Calculated properties

## LaAl2GaN4 (Pmm2)
PET-MAD-S 1.6 (machine-learned potential) results
lowest optical phonon frequency at Γ (imaginary shown as negative): 107.2 cm⁻¹

## tetragonal FrRbK$_{2}$OI$_{2}$ (I4mm, no. 107)
r²SCAN+D3(BJ) results
lowest optical phonon frequency at Γ (imaginary shown as negative): 30.60 cm⁻¹
average ε$_{∞}$: 2.942
directionally averaged long-wavelength refractive index: 1.715

## rhombohedral CdInPS (R3m, no. 160)
PBEsol results
Voigt–Reuss–Hill shear modulus: 25.00 GPa
VRH-averaged elastic modulus E: 66.31 GPa
second-order elastic constant C$_{11}$: 104.0 GPa
second-order elastic constant C$_{12}$: 46.25 GPa
second-order elastic constant C$_{13}$: 40.48 GPa

## monoclinic Fe$_{2}$CoNi$_{3}$ (P2/m, no. 10), at the lattice parameters of Fe$_{2}$CoPt$_{3}$
r2SCAN results
D(E) averaged from about 0.2 eV below to about 0.2 eV above E$_{F}$: 0.684 states/eV per atom
spin polarisation near the Fermi level: -58.51 %
highest spin moment of any atom: 3.291 μB

## hexagonal Rb$_{2}$Zn$_{2}$PAs (P$\bar{6}$m2, no. 187)
WC results
hole conductivity effective mass (directional harmonic mean): 0.113 m₀

## Be4SiGe (R-3m)
PBEsol results
bulk elastic modulus: 100 GPa

## tetragonal AgHg$_{2}$GaS$_{4}$ (I$\bar{4}$2m, no. 121), +1% equibiaxial strain in (001)
LDA results
volume: 23 Å^3/atom

## tetragonal Sr$_{2}$TiNbO$_{6}$ (I4/m, no. 87), [110] axis strained by +3%, remaining dimensions unchanged
vdW-DF2 results
D(E) averaged from about 0.2 eV below to about 0.2 eV above E$_{F}$: 0.237 states/eV per atom

## triclinic Be$_{2}$Zn$_{4}$Se$_{4}$STe (P1, no. 1)
LDA results
hole conductivity effective mass (directional harmonic mean): 0.324 m₀

## monoclinic Ni$_{2}$Ge$_{3}$O$_{8}$ (C2/m, no. 12)
PBEsol results
remark: doubtful
electron band mass: 3.76 m₀

## monoclinic SnSe$_{2}$ (P2$_{1}$, no. 4)
SevenNet-0 (machine-learned potential) results
lowest optical phonon frequency at Γ (imaginary shown as negative): 19.36 cm⁻¹

## tetragonal RhAgCu$_{4}$ (P4/mmm, no. 123)
HISS results
volume: 13 Å^3/atom

## trigonal CaAl$_{2}$Ge$_{2}$ (P$\bar{3}$m1, no. 164)
r2SCAN results
remark: without LO-TO splitting
highest optical phonon frequency at Γ: 318 cm⁻¹

## TiIrHgAl (F-43m)
PBEsol results
remark: without LO-TO splitting
highest optical phonon frequency at Γ: 249 cm⁻¹

## hexagonal CoSe (P6$_{3}$/mmc, no. 194)
r2SCAN results
D(E) averaged from about 0.2 eV below to about 0.2 eV above E$_{F}$: 0.722 states/eV per atom
Fermi velocity averaged over the Fermi surface: 3.378 10⁵ m/s
Voigt–Reuss–Hill shear modulus: 49.00 GPa
VRH-averaged elastic modulus E: 131.7 GPa
second-order elastic constant C$_{11}$: 222.7 GPa
second-order elastic constant C$_{12}$: 100.2 GPa

## cubic Zr$_{2}$PdAu (Fm$\bar{3}$m, no. 225)
PBEsol+SOC results
D(E) averaged from about 0.2 eV below to about 0.2 eV above E$_{F}$: 1.173 states/eV per atom

## tetragonal MgSc$_{4}$Zr (P4/mmm, no. 123)
TPSS results
D(E) averaged from about 0.2 eV below to about 0.2 eV above E$_{F}$: 1.516 states/eV per atom

## tetragonal Cu$_{2}$FeI$_{4}$ (I$\bar{4}$2m, no. 121)
r²SCAN+rVV10 results
magnetic moment: 0.0 μB per atom

## ZrSiC2 (P3m1), +2.4% biaxial strain in the (0001) plane
r2SCAN results
E$_{strain}$: 10.86 meV/atom
average in-plane stress (tensile positive): 5.316 GPa

## hexagonal Mg$_{3}$N$_{2}$ (P6$_{3}$/mmc, no. 194), -1.5% equibiaxial strain in (0001)
HSE06 results
out-of-plane strain ε$_{⊥}$ for the (0001) orientation: 0.689 %

## orthorhombic HfVZnGa (F222, no. 22)
PBEsol results
D(E) averaged from about 0.4 eV below to about 0.4 eV above E$_{F}$: 0.711 states/eV per atom
max. Γ phonon freq. (computed cell): 253.2 cm⁻¹

## tetragonal Al$_{5}$As$_{2}$Sb$_{3}$ (I$\bar{4}$m2, no. 119), +1% equibiaxial strain in (001)
r2SCAN results
volume: 27 Å^3/atom

## rhombohedral CoIr$_{3}$Sb$_{4}$Te$_{4}$ (R3, no. 146), -1.2% equibiaxial strain in (0001)
PBEsol results
remark: without LO-TO splitting
highest optical phonon frequency at Γ: 246 cm⁻¹

## orthorhombic W$_{2}$IrNi (Pmm2, no. 25), +3% axial strain in the [100] direction
r2SCAN results
remark: doubtful
E$_{strain}$: 17.35 meV/atom